Simulation summary

Task: estimate the r²SCAN result for CdHg2SeO6 (100) [P-1, triclinic] (thickness t = 11.9 Å).
Answer: surface energy γ 0.8 J/m²